First-principles data

Task: estimate the rigid-ion Morse (force field) result for tetragonal Ba4Sr2ZrO8 (space group I4/mmm).
Answer: isotropic shear modulus μ (Hill approximation) 32.40 GPa, VRH-averaged elastic modulus E 82.36 GPa, maximum zone-centre vibrational frequency of the computational cell 657.1 1/cm, mixing enthalpy with respect to Fm-3m Sr6ZrO8 and Fm-3m Ba6ZrO8 24.49 meV atom⁻¹, Poisson's ratio (Voigt–Reuss–Hill average) 0.271 and aggregate compressional wave velocity VP 4.451 km/s

Task: estimate the PET-MAD-S 1.6 (machine-learned potential) result for orthorhombic LuRhPtAu (space group Pmmm).
Answer: isotropic shear modulus μ (Hill approximation) 69.11 GPa, VRH-averaged elastic modulus E 181.5 GPa, Poisson's ratio (Voigt–Reuss–Hill average) 0.313, aggregate compressional wave velocity VP 3.917 km/s, vt (polycrystal) 2.044 km/s and Debye temperature from elastic wave velocities 265.8 K

Q: What does DFT (PBEsol) give for rhombohedral LaYO2 (space group R-3m)?
A: The isotropic shear modulus μ (Hill approximation) is 43.06 GPa, the VRH-averaged elastic modulus E is 113.2 GPa, the elastic tensor component C11 is 149.2 GPa, the elastic tensor component C12 is 62.53 GPa, the elastic tensor component C13 is 71.81 GPa and the elastic tensor component C33 is 222.2 GPa.

Q: What does LDA+SOC give for BaCaAg2As2 (space group P-3m1)?
A: The isotropic shear modulus μ (Hill approximation) is 36.29 GPa, the VRH-averaged elastic modulus E is 91.51 GPa, the elastic tensor component C11 is 147.5 GPa, the elastic tensor component C12 is 56.86 GPa, the elastic tensor component C13 is 35.56 GPa and the elastic tensor component C33 is 70.44 GPa.

Q: What does r2SCAN meta-GGA give for triclinic NaLi2H3I2ClBr3 (space group P1)?
A: The isotropic shear modulus μ (Hill approximation) is 3.56 GPa, the VRH-averaged elastic modulus E is 9.41 GPa, the maximum zone-centre vibrational frequency of the computational cell is 2729 1/cm, the Poisson's ratio (Voigt–Reuss–Hill average) is 0.322, the aggregate compressional wave velocity VP is 2.186 km/s and the vt (polycrystal) is 1.121 km/s.

Q: What does PET-MAD-S 1.6 (machine-learned potential) give for monoclinic Sn2GeSi6C (space group Cm)?
A: The isotropic shear modulus μ (Hill approximation) is 49.50 GPa, the VRH-averaged elastic modulus E is 123.7 GPa, the maximum zone-centre vibrational frequency of the computational cell is 584.9 1/cm, the mixing enthalpy with respect to Cm Ge3Si6C and Cm Sn3Si6C is 48.89 meV atom⁻¹, the Poisson's ratio (Voigt–Reuss–Hill average) is 0.249 and the theoretical Vickers hardness (Hv, empirical model) is 7.475 GPa.

Q: What does PET-MAD-S 1.6 (machine-learned potential) give for rhombohedral MgGeN2 (magnesium germanium nitride) (space group R3m)?
A: The isotropic shear modulus μ (Hill approximation) is 81.42 GPa, the VRH-averaged elastic modulus E is 203.6 GPa, the elastic tensor component C11 is 272.8 GPa, the elastic tensor component C12 is 84.30 GPa, the elastic tensor component C13 is 46.83 GPa and the elastic tensor component C33 is 319.9 GPa.

Q: What does Stillinger-Weber (force field) give for monoclinic Cd4S2SeTe (space group Cm)?
A: The isotropic shear modulus μ (Hill approximation) is 31.14 GPa, the VRH-averaged elastic modulus E is 78.29 GPa, the Poisson's ratio (Voigt–Reuss–Hill average) is 0.257, the aggregate compressional wave velocity VP is 4.197 km/s, the vt (polycrystal) is 2.400 km/s and the Debye temperature from elastic wave velocities is 262.6 K.

Q: What does MACE-MPA-0 (machine-learned potential) give for monoclinic Th4SiGe3Se4 (space group C2/m)?
A: The isotropic shear modulus μ (Hill approximation) is 51.88 GPa, the VRH-averaged elastic modulus E is 130.7 GPa, the maximum zone-centre vibrational frequency of the computational cell is 245.7 1/cm, the Poisson's ratio (Voigt–Reuss–Hill average) is 0.260, the aggregate compressional wave velocity VP is 4.307 km/s and the vt (polycrystal) is 2.454 km/s.

Task: estimate the PET-OMat-S (machine-learned potential) result for rhombohedral ZnGeN2 (zinc germanium nitride) (space group R-3m).
Answer: isotropic shear modulus μ (Hill approximation) 69.89 GPa, VRH-averaged elastic modulus E 187.1 GPa, elastic tensor component C11 407.0 GPa, elastic tensor component C12 113.0 GPa, elastic tensor component C13 77.28 GPa and elastic tensor component C33 390.9 GPa

Q: What does r2SCAN meta-GGA give for tetragonal MgCu2SnTe4 (space group I-42m)?
A: The isotropic shear modulus μ (Hill approximation) is 19.74 GPa, the VRH-averaged elastic modulus E is 52.03 GPa, the elastic tensor component C11 is 62.84 GPa, the elastic tensor component C12 is 39.73 GPa and the elastic tensor component C13 is 39.14 GPa.

Task: estimate the PET-OMAD-S (machine-learned potential) result for TiRuAl5 (space group P4/mmm).
Answer: isotropic shear modulus μ (Hill approximation) 63.14 GPa, VRH-averaged elastic modulus E 159.6 GPa, elastic tensor component C11 196.1 GPa, elastic tensor component C12 52.13 GPa, elastic tensor component C13 81.64 GPa and elastic tensor component C33 191.5 GPa

Task: estimate the r2SCAN meta-GGA result for scheelite-type calcium molybdate.
Answer: isotropic shear modulus μ (Hill approximation) 41.18 GPa, VRH-averaged elastic modulus E 106.4 GPa, elastic tensor component C11 151.3 GPa, elastic tensor component C12 66.06 GPa, elastic tensor component C13 50.04 GPa and elastic tensor component C33 133.8 GPa
Experimentally, it has a shear modulus of 39.84 GPa (293 K, Hill average from single-crystal elastic constants), a Young's modulus of 103 GPa, a C11 of 144.7 GPa (tetragonal, single crystal, 298 K), a C12 of 64.8 GPa (single crystal, 293 K), a C13 of 47 GPa (powellite, single crystal, 298 K) and a C33 of 126 GPa (single crystal, 293 K).

Task: estimate the PET-OMAD-S (machine-learned potential) result for tetragonal B2PAs (space group I-42d).
Answer: isotropic shear modulus μ (Hill approximation) 118.0 GPa, VRH-averaged elastic modulus E 278.4 GPa, elastic tensor component C11 267.7 GPa, elastic tensor component C12 81.82 GPa, elastic tensor component C13 84.42 GPa and elastic tensor component C33 266.4 GPa

Task: estimate the PET-OMAD-S (machine-learned potential) result for NbW5Ta2 (space group I4/mmm).
Answer: isotropic shear modulus μ (Hill approximation) 82.27 GPa, VRH-averaged elastic modulus E 222.1 GPa, elastic tensor component C11 356.6 GPa, elastic tensor component C12 191.3 GPa, elastic tensor component C13 191.1 GPa and elastic tensor component C33 358.6 GPa

Task: estimate the PET-OMAD-S (machine-learned potential) result for orthorhombic InAl5P6 (space group C222).
Answer: isotropic shear modulus μ (Hill approximation) 39.64 GPa, VRH-averaged elastic modulus E 102.0 GPa, Poisson's ratio (Voigt–Reuss–Hill average) 0.287, theoretical Vickers hardness (Hv, empirical model) 5.985 GPa, aggregate compressional wave velocity VP 6.827 km/s and vt (polycrystal) 3.733 km/s